Simulation summary

[RPBE] diffusion of the Ni vacancy along the Σ3 (111)[1-10] symmetric tilt grain boundary in fluorite NiSi2 (remark: not checked against measurements): migration barrier (along [1-10]) = 1.45 eV, migration barrier (along [11-2]) = 1.45 eV, migration barrier in the easiest direction minus the bulk's = -0.40 eV, migration barrier in the easiest direction minus the bulk's, plus the segregation energy = -0.49 eV
[PBEsol on r2SCAN geometries] copper (#225), vacancy-mediated tungsten diffusion, on the Cu sublattice, in a pair with one Cu vacancy (remark: not checked against measurements): migration barrier (in all three dimensions) = 1.13 eV, top of the highest hop in which the guest moves (above the lowest guest-vacancy pair) = 1.13 eV, solute-vacancy binding energy (positive if they attract) = 0.06 eV
[r²SCAN] bixbyite indium oxide, interstitial hydrogen diffusion, path: the lowest for long-range travel, charge +1 (remark: not checked against measurements): migration barrier = 0.81 eV, migration volume (positive if pressure raises the barrier) = 1.5 Å³, slope of the migration barrier with tensile biaxial strain in the (001) plane (minimum over orientations) = -55 meV/%, slope of the migration barrier with tensile biaxial strain in the (001) plane (maximum over orientations) = 31 meV/%, slope of the migration barrier with tensile strain under uniaxial stress along [110] (minimum over orientations) = -37 meV/%, slope of the migration barrier with tensile strain under uniaxial stress along [110] (maximum over orientations) = 22 meV/%
[r²SCAN] 4H-silicon carbide, interstitial copper diffusion, path: the lowest for long-range travel, charge +1 (remark: not checked against measurements): migration barrier = 1.70 eV
[r²SCAN] TaSi2 (P6222), Ru migration by the vacancy mechanism, on Ta's site, paired with a vacancy of Ta (remark: not checked against measurements; an upper bound; activation energies built on it missed their lab check): migration barrier (along [001]) = 6.00 eV, upper bound on the migration barrier (in all three dimensions) = 6.18 eV, top of the highest hop in which the guest moves (above the lowest guest-vacancy pair) = 4.35 eV
[r²SCAN] diffusion of the interstitial H along the (211) twin boundary in θ-CuAl2 (remark: not checked against measurements): migration barrier (along [01-1]) = 0.58 eV, migration barrier (in the plane, perpendicular to [01-1]) = 0.58 eV, migration barrier in the easiest direction minus the bulk's = 0.48 eV, migration barrier in the easiest direction minus the bulk's, plus the segregation energy = 0.36 eV
[r²SCAN] HfO2 (Pca21), Ti migration by the interstitial mechanism, path: the lowest for long-range travel along one line, charge +4 (remark: not checked against measurements): migration barrier = 2.63 eV, migration volume (positive if pressure raises the barrier) = -3.6 Å³, slope of the migration barrier with tensile biaxial strain in the (001) plane = 110 meV/%, slope of the migration barrier with tensile strain under uniaxial stress along [100] = 71 meV/%
[PBEsol] diffusion of the interstitial H along the Σ13 (510)[001] symmetric tilt grain boundary in diamond-cubic Si, charge state 0 (remark: not checked against measurements): migration barrier (along [001]) = 0.54 eV, migration barrier (along [1-50]) = 0.38 eV, migration barrier in the easiest direction minus the bulk's = 0.15 eV, migration barrier in the easiest direction minus the bulk's, plus the segregation energy = -0.40 eV